DFT results

## ordered In0.2Ga0.8P0.8Sb0.2 [#160]
PET-OMAD-S (machine-learned potential) results
formation energy from the elements: -0.24 eV atom⁻¹

## ordered Cd0.5Hg0.5Se0.25Te0.75 [#160]
HSE results
theoretical energy gap: 0.22 eV